VTaC2, (100) film, about 13 Å thick, with W for the outermost V / HSEsol / density of states within about 0.2 eV of the Fermi level: 0.349 states/eV per atom
PbFCl-type CaClH / DD-r²SCANH / calculated widest gap near the Fermi level: 6.330 eV / calculated gap between filled and empty levels: 6.330 eV
rutile GeO2 (P42/mnm) / DFT (LDA) (remark: doubtful: it includes the strain energy of another functional's geometry) / energy of formation: -2.04 eV per atom [expt.: formation enthalpy = -580.2 kJ/mol (crII, 298.15 K)]
trigonal ordered ZnGeTe0.75Se0.25 (P3m1) / DFT-PBEsol / density: 6.615 g/cm³ / mean distance to the nearest neighbour: 2.687 Å / lattice constant a: 7.800 Å / lattice constant c: 4.830 Å / mean distance from Te to its 6 nearest neighbours: 2.850 Å / mean distance from Se to its 6 nearest neighbours: 2.729 Å
PdWP2 (P63/mmc) / PET-OMat-S (machine-learned potential) / elastic constant C44: 77.73 GPa / Poisson's ratio (Hill average): 0.334 / longitudinal speed of sound in a polycrystal: 5.120 km/s / transverse speed of sound in a polycrystal: 2.556 km/s / elastic Debye temperature: 343.2 K
monoclinic Sb6ScY5 (C2/m), neutral native Sb interstitial (Sb_{i}), 36-atom cell, chemical potentials of the pure elements / vdW-DF2 (remark: doubtful: it includes the strain energy of another functional's geometry) / defect formation energy: 4.82 eV
In7GaSe5S3 (P3m1), neutral S vacancy (site 3 of 3), 48-atom cell, from the pure elements / SevenNet-l3i5+D3(BJ) (machine-learned potential) / defect formation energy: 2.18 eV
monoclinic ordered PbS0.25Se0.75(010) surface (C2/m), 8.6 Å thick film / DFT-PBEsol / calculated band gap: 1.08 eV
tetragonal AgBiF4(101) surface (P4/mmm), 13.0 Å thick film / optB86b-vdW / electron affinity: 4.37 eV
TiNi3Si4 (Pmc21), Sb substituting for Si (site 3 of 4), 12.5% Sb / HISS / density of states within about 0.4 eV of the Fermi level: 0.282 states/eV per atom
rhombohedral H4La2Po (R-3m), Bi substitutional on Po (BiPo), 1 out of 4 / hybrid DFT (HSE06) / calculated widest gap near the Fermi level: 1.264 eV / calculated gap between filled and empty levels: 0.000 eV
hexagonal CuIn3La3Rh2(10-10) surface (P-62m), 13.0 Å thick film / DFT-PBEsol / work function: 2.77 eV